compound	space group	functional	result
PdGaCrO₆	P4₂nm, #102	r2SCAN	elastic tensor component C11 280 GPa; elastic tensor component C12 218 GPa; elastic tensor component C13 161 GPa; elastic tensor component C33 483 GPa; elastic tensor component C44 115 GPa; elastic tensor component C66 206 GPa
CsGdSiS₄	P2₁2₁2₁, #19	r²SCAN+rVV10	elastic tensor component C44 11.9 GPa; elastic tensor component C55 7.4 GPa; elastic tensor component C66 16.3 GPa
Nb₂Ni₃Si Laves phase	-	r2SCAN	elastic tensor component C11 380 GPa; elastic tensor component C12 130 GPa; elastic tensor component C13 146 GPa; elastic tensor component C33 403 GPa; elastic tensor component C44 113 GPa
La2Pd3Al2	Cmcm	r2SCAN	elastic tensor component C44 12.2 GPa; elastic tensor component C55 55.2 GPa; elastic tensor component C66 3.6 GPa
Ca₃CoC₄	C2/m, #12	r2SCAN	elastic tensor component C44 47.2 GPa; elastic tensor component C55 37.5 GPa; elastic tensor component C66 11.6 GPa; elastic tensor component C15 -49.9 GPa; elastic tensor component C25 11.4 GPa; elastic tensor component C35 18.9 GPa
BaAl₄As₂O₁₂	I4/m, #87	r2SCAN	elastic tensor component C11 245 GPa; elastic tensor component C12 161 GPa; elastic tensor component C13 97.2 GPa; elastic tensor component C33 429 GPa; elastic tensor component C44 116 GPa; elastic tensor component C66 97.4 GPa
BiMnO(AsO₄)	P1̄, #2	r²SCAN+U	elastic tensor component C11 109 GPa; elastic tensor component C12 37.7 GPa; elastic tensor component C13 42.2 GPa; elastic tensor component C22 112 GPa; elastic tensor component C23 42.7 GPa; elastic tensor component C33 127 GPa
VCr₂B₂	P4/mbm, #127	r2SCAN	elastic tensor component C11 609 GPa; elastic tensor component C12 162 GPa; elastic tensor component C13 150 GPa; elastic tensor component C33 572 GPa; elastic tensor component C44 217 GPa; elastic tensor component C66 190 GPa
In₂TaF₈	P1̄, #2	r²SCAN+rVV10	elastic tensor component C45 0.1 GPa; elastic tensor component C46 -0.7 GPa; elastic tensor component C56 -0.9 GPa
AgCuSb₂Se₄	C2, #5	r²SCAN+rVV10	elastic tensor component C11 78.9 GPa; elastic tensor component C12 36.4 GPa; elastic tensor component C13 40.7 GPa; elastic tensor component C22 29.3 GPa; elastic tensor component C23 31.8 GPa; elastic tensor component C33 84.0 GPa
Y₄SbAs₃	Cmmm, #65	r²SCAN+rVV10	elastic tensor component C44 39.5 GPa; elastic tensor component C55 80.9 GPa; elastic tensor component C66 39.4 GPa
TiMnCo₂Ir₂In₂	P4̄m2, #115	r2SCAN	elastic tensor component C11 282 GPa; elastic tensor component C12 79.9 GPa; elastic tensor component C13 150 GPa; elastic tensor component C33 226 GPa; elastic tensor component C44 106 GPa; elastic tensor component C66 35.8 GPa
NiMn3Cr2(PO4)6	P1	r²SCAN+U	elastic tensor component C24 6.2 GPa; elastic tensor component C25 -15.0 GPa; elastic tensor component C26 -12.0 GPa; elastic tensor component C34 -12.5 GPa; elastic tensor component C35 -14.6 GPa; elastic tensor component C36 -1.7 GPa
CsFeCl₄	Pnma, #62	r²SCAN+U+rVV10	elastic tensor component C11 19.5 GPa; elastic tensor component C12 11.4 GPa; elastic tensor component C13 8.6 GPa; elastic tensor component C22 22.3 GPa; elastic tensor component C23 7.0 GPa; elastic tensor component C33 18.7 GPa
MnTa₂S₆	C2/m, #12	r²SCAN+rVV10	elastic tensor component C11 39.9 GPa; elastic tensor component C12 9.6 GPa; elastic tensor component C13 16.4 GPa; elastic tensor component C22 216 GPa; elastic tensor component C23 29.2 GPa; elastic tensor component C33 175 GPa
VMnRuGa	F4̄3m, #216	r2SCAN	elastic tensor component C11 215 GPa; elastic tensor component C12 141 GPa; elastic tensor component C44 124 GPa
Ni₂HfSn	P6₃/mmc, #194	r2SCAN	elastic tensor component C11 281 GPa; elastic tensor component C12 134 GPa; elastic tensor component C13 104 GPa; elastic tensor component C33 252 GPa; elastic tensor component C44 77.2 GPa
HfNb₆Mo₂	C2/m, #12	r2SCAN	elastic tensor component C11 265 GPa; elastic tensor component C12 124 GPa; elastic tensor component C13 143 GPa; elastic tensor component C22 286 GPa; elastic tensor component C23 143 GPa; elastic tensor component C33 246 GPa
Ta₂NbSe₂S₄	Cm, #8	r²SCAN+rVV10	elastic tensor component C44 9.8 GPa; elastic tensor component C55 10.8 GPa; elastic tensor component C66 60.7 GPa; elastic tensor component C15 -2.7 GPa; elastic tensor component C25 2.3 GPa; elastic tensor component C35 -0.1 GPa
ScSi2	C2/m	r2SCAN	elastic tensor component C46 -1.0 GPa
SrV(AsO₄)₂	C2/m, #12	r²SCAN+U	elastic tensor component C46 -15.6 GPa
Sr₂SiO₄	P2₁/m, #11	r2SCAN	elastic tensor component C11 124 GPa; elastic tensor component C12 37.4 GPa; elastic tensor component C13 63.1 GPa; elastic tensor component C22 92.9 GPa; elastic tensor component C23 50.4 GPa; elastic tensor component C33 125 GPa
Fe₁₂P₅	R32, #155	r2SCAN	elastic tensor component C11 278 GPa; elastic tensor component C12 113 GPa; elastic tensor component C13 125 GPa; elastic tensor component C33 256 GPa; elastic tensor component C44 98.7 GPa; elastic tensor component C14 -6.2 GPa
Mg₂ZnTe₃	Cc, #9	r²SCAN+rVV10	elastic tensor component C11 67.9 GPa; elastic tensor component C12 32.2 GPa; elastic tensor component C13 27.3 GPa; elastic tensor component C22 68.0 GPa; elastic tensor component C23 28.2 GPa; elastic tensor component C33 71.5 GPa
Ga₂AlTe₃	C2/m, #12	r²SCAN+rVV10	elastic tensor component C44 11.9 GPa; elastic tensor component C55 12.6 GPa; elastic tensor component C66 17.6 GPa; elastic tensor component C15 7.0 GPa; elastic tensor component C25 5.7 GPa; elastic tensor component C35 9.9 GPa
CuV3(PO4)4	Pm	r²SCAN+U	elastic tensor component C11 120 GPa; elastic tensor component C12 2.8 GPa; elastic tensor component C13 49.0 GPa; elastic tensor component C22 157 GPa; elastic tensor component C23 -8.1 GPa; elastic tensor component C33 154 GPa
Ni₂RhIr	Cm, #8	r2SCAN	elastic tensor component C11 430 GPa; elastic tensor component C12 170 GPa; elastic tensor component C13 89.3 GPa; elastic tensor component C22 451 GPa; elastic tensor component C23 216 GPa; elastic tensor component C33 348 GPa
NaLa₅S₈	I4̄, #82	r2SCAN	elastic tensor component C16 -2.6 GPa
CaNiGa₂	Cmcm, #63	r2SCAN	elastic tensor component C44 33.8 GPa; elastic tensor component C55 66.8 GPa; elastic tensor component C66 31.2 GPa
MnCr₂TeO₈	Cmmm, #65	r²SCAN+U	elastic tensor component C44 114 GPa; elastic tensor component C55 164 GPa; elastic tensor component C66 44.7 GPa
TaAu₄	I4/mmm, #139	r2SCAN	elastic tensor component C11 224 GPa; elastic tensor component C12 133 GPa; elastic tensor component C13 153 GPa; elastic tensor component C33 193 GPa; elastic tensor component C44 45.5 GPa; elastic tensor component C66 27.9 GPa
C₁₆H₁₀ClN₃O₂Zn	P2₁/m, #11	r²SCAN+rVV10	elastic tensor component C11 37.9 GPa; elastic tensor component C12 19.9 GPa; elastic tensor component C13 15.9 GPa; elastic tensor component C22 138 GPa; elastic tensor component C23 11.5 GPa; elastic tensor component C33 21.6 GPa